Formula  Symmetry  Theory  Result
NdGa  Cmcm  r²SCAN  electrons per atom (filled shells, Nd 5d) 2.0; band centre from the Fermi level (filled shells, Nd 5d) -1.32 eV; electrons per atom (filled shells, Ga 4s) 1.1; band centre from the Fermi level (filled shells, Ga 4s) -5.90 eV; electrons per atom (filled shells, Ga 4p) 2.3; band centre from the Fermi level (filled shells, Ga 4p) -1.50 eV
Fr$_2$NaAs  P6$_3$/mmc  r²SCAN+rVV10  formation energy -0.4 eV/atom
VPd$_9$Sb$_2$  P4/mmm  r²SCAN  formation energy -0.3 eV/atom
InTiTe2  R3m  r²SCAN+rVV10  mean Bader charge (In) 0.52 e; mean Bader charge (Ti) 1.41 e; mean Bader charge (Te) -0.97 e